Computed values

Compound  Symmetry  Functional  Result
CoCrGe  P6₃/mmc, no. 194  r2SCAN, from the elastic constants  longitudinal sound speed of a polycrystal 5.55 km/s; shear sound speed of a polycrystal 2.81 km/s; Debye temperature from the elastic constants 398 K
FeSbSe  P2₁/c, no. 14  hybrid DFT (HSE06)  computed least direct gap 1.45 eV